Simulation summary

Calculations on Ga on Al's site next to a vacancy of O in α-Al2O3 (R-3c) (charge +1, spin 1/2, about C1 symmetry, nucleus: Al with 5 O at 1.83 to 1.94 Å, 3.3 Å from the atom with the most spin) with HSE06 (remark: this charge is never the stable one) yield an aluminum-27 nuclear quadrupole coupling eQV_zz/h of 8.42 MHz, an EFG asymmetry (V$_{xx}$ − V$_{yy}$)/V$_{zz}$ of 0.25, an atomic spin population (Voronoi partitioning) of 0.149 electrons, a spin-up minus spin-down s occupation in the atom's PAW sphere of 0.008 electrons, a N$_p$↑ − N$_p$↓ in the atom's PAW sphere of 0.017 electrons and a d contribution to the site's PAW-sphere spin magnetisation of 0.008 electrons. With DD-PBE0 on HSE06 geometries, we obtain for the $\mathrm{Zr_{Al}}$-$\mathrm{Ti_{Al}}$ associate in w-AlN (charge 0, spin 1, about Cs symmetry, nucleus: Al with 4 N at 1.88 to 1.91 Å, 3.02 Å from the atom with the most spin, mean of 2 alike) (remark: the ground state is unsure) an aluminum-27 nuclear quadrupole coupling eQV_zz/h of -1.91 MHz and an atomic spin population (Voronoi partitioning) of 0.003 electrons.